DFT results

| Formula | Case | Theory | Remark | Result |
|---|---|---|---|---|
| alpha-aluminum oxide | Al vacancy (V<sub>Al</sub>), overall spin moment 1 μB when the defect charge is -2, 0 μB when it is -3 | r²SCAN | less sure for a partly filled level; such barriers missed their lab check, and real ones can be far lower | Marcus capture barrier (hole capture at charge -3) 0.22 eV |
| the gas-phase dissociative ionization e⁻ + MgClBr → MgBr⁺ + Cl + 2 e⁻ | - | PBE0-D3(BJ)//ωB97X-D3(BJ) | not checked against measurements | thermochemical threshold energy at 0 K 12.29 eV |
| aqueous [SnF5(H2O)]⁻ | octahedral, singlet | B3LYP-D4/C-PCM with no outer waters | - | shortest bond length from Sn to F 1.985 Å; longest bond length from Sn to F 1.990 Å; bond length from Sn to water 2.215 Å |
| the aqueous reaction H2O + SiH3(GeH3) → SiH3(OH) + GeH4 | undissociated molecules at 1 mol/L in pure water, no explicit solvent | DLPNO-CCSD(T)/CBS//B3LYP-D4 plus ωB97M-V/SMD solvation | checked against only a few measurements | Gibbs energy of reaction at 25 °C -63.8 kJ/mol |